DFT results

crystal; space group; system; method; remark; result
TaNb2V2N5; R3m; at 4 GPa; DFT-PBE; -; relative volume variation -1.265 %
zinc germanium dinitride; P-6m2, no. 187; -; DFT (LDA); doubtful: it includes the strain energy of another functional's geometry; formation energy 0.5 eV atom⁻¹